Computed values

| Crystal | Space group | Case | experimental value | Functional | Remark | Result |
|---|---|---|---|---|---|---|
| BiCa4OP | I4mm | - | - | DFT-PBE | without LO-TO splitting | top optical phonon 353 cm-1 |
| NiPdRh4S8 | F-43m | - | - | MACE-MPA-0 (machine-learned potential) | - | volume 17.1 Å³/atom |
| Cl6CoCr | - | 2D sheet, in the unit cell of TiCrCl6 | - | DFT-PBE | - | ionization energy 6.37 eV |
| Mg5ZnSe6 | Cmmm | - | - | MACE-MPA-0 (machine-learned potential) | - | bulk modulus 63 GPa |
| HgMnTe2 | P-4m2 | - | - | SCAN | - | calculated band gap 0.82 eV |
| BN | - | 2D sheet, in-plane strain: -1.5%, biaxial | - | DFT-PBEsol | - | energy relative to the unstrained cell 14.52 meV/atom; mean in-plane stress, positive in tension -5.808 N/m |
| MgO2Sn | P4mm | - | - | revPBE+D3(BJ) | - | calculated band gap 1.56 eV |
| O3P2 | Fd-3m | - | - | rev-vdW-DF2 | - | mean electron mass 2.95 m_e |
| MgZn2S2Se | P3m1 | - | - | PET-MAD-S 1.6 (machine-learned potential) | - | elastic constant C44 22.38 GPa |
| zinc-blende SiGe | F-43m | - | Si0.5Ge0.5 (alloy, amorphous): optical gap = 1.43 eV (film, hydrogenated a-Si,Ge:H, about 50 at.% Ge, magnetron sputtered, Tauc plot) | rSCAN | - | calculated band gap 0.78 eV |
| CGeSi | P3m1 | - | - | DFT-PBE | - | density of states within about 0.2 eV of the Fermi level 0.177 states/eV per atom |
| Si8TaW3 | I4/mmm | +3% uniaxial strain parallel to [001] | - | MACE-MPA-0 (machine-learned potential) | - | energy relative to the unstrained cell 21.56 meV/atom; uniaxial stress, positive in tension 16.33 GPa |